[r2SCAN ΔSCF on r2SCAN+rVV10 geometries] bare amorphous Al2O3 substrate, surface Al atom (bonded to 5 O; 2.4 Å below the adsorbate-free surface's top heavy atom) beside reacted BCl3 (split into BCl2 (on Al and O) and Cl (on Al)), 0.90 nm⁻² coverage (remark: its lab check passed, but had no case like this; one small patch, and a learned potential made the glass; its calibration, in a metal, may not carry over; other products may be lower): Al 2p3/2 BE (vs. E_vac of the adsorbate-free surface, one-point calibration to experiment) = 80.07 eV